Simulation summary

crystal & functional & ε′(633 nm) & dielectric loss factor ε″ at 633 nm wavelength \\
\hline
filled β-Mn-type Mo3Ni2N & DFT (r2SCAN) & 0.54 & 39 \\